Computed values

Within PET-MAD-S 1.6 (machine-learned potential), PdB (I41/amd) is found to have an atomic volume of 10.3 Å³/atom. Within r2SCAN meta-GGA, SrClBr (R-3m) (biaxial ε∥ = +1%, (11-20) plane) is found to have an atomic volume of 31.5 Å³/atom.